Calculated properties

[DFT (PBE)] Pb₃Y (111) surface [Pm3̄m], 11.3 Å thick film: specific surface energy = 0.40 J m-2